Calculated properties

Q: What does r2SCAN-D4//ωB97X-D3(BJ) give for the O-loss channel forming AlBr⁻ in DEA to gaseous AlOBr (remark: not checked against measurements)?
A: The thermodynamic energy threshold E_thr at 0 K is 4.13 eV.

Task: estimate the HSE06 result for wurtzite GaN with Zn on 8.33% of the cation sites and Si on 8.33% of the cation sites (stress-free, one quasi-random Ga40Zn4Si4N48 cell, single domain) (remark: not checked against measurements).
Answer: piezoelectric coefficient e33 0.71 C/m2, piezoelectric coefficient e31 -0.42 C/m2, piezoelectric coefficient e15 -0.28 C/m2 and e31,f -0.60 C/m2